Crystal, Symmetry, Method, Bulk elastic modulus [GPa]
NbVW₄Mo₂, P4̄m2, DFT (r2SCAN), 275
GdMoO4Cl, C2/m, DFT (r2SCAN), 75
CoAl3, P63/mmc, DFT (r2SCAN), 140
Hf₃Ni₂₀B₆, Fm3̄m, DFT (r2SCAN), 243
Mn₂VSe₄, C2/m, DFT (r2SCAN), 68
Ta₃WIr₄, Pmmm, DFT (r2SCAN), 308
Y2FeCo3Si4, P-4m2, DFT (r2SCAN), 156
Fe2RhO6, P42/mnm, r²SCAN+U, 202
Ba₅Nb₃O₃F₂₀, P6₃/m, DFT (r2SCAN), 53
Ta6RhPt, Pm-3, DFT (r2SCAN), 240
Sr₄MgAg₃, Pmm2, DFT (r2SCAN), 26
lead chlorophosphate, P6₃/m, DFT (r2SCAN), 58